Computed values

At the hybrid DFT (HSE06) level, Ga substituting for Zn in a sheet of SnZnSSe (1 in 9) (remark: doubtful: the k-mesh, or the interpolation on it, may be too coarse) shows a total magnetic moment per cell of 1 μB. At the DFT-PBEsol level, a nickel atom occupying a silver lattice site in chalcopyrite AgAlSe2 (1/8 substitution) shows a total magnetic moment per cell of 0.998 μB and a maximum local spin moment of 0.732 μB. According to r2SCAN+D3(BJ)-ATM, a neutral selenium vacancy defect (5-fold site) in CaLa2Se4 (P2/m, #10) (28-atom host supercell) (remark: doubtful: the moment doesn't fit the electron count, so bands are partly filled on this k-mesh) has a total magnetic moment per cell of 1.687 μB and a maximum local spin moment of 0.156 μB. At the DFT-PBEsol level, a bismuth atom occupying a manganese lattice site in Rb2MnF4 (C2/m, #12) (1/4 substitution) (remark: doubtful: it relaxed to a cell whose proportions differ from the given one's by over 8%) shows a total magnetic moment per cell of 4 μB and a maximum local spin moment of 4.497 μB.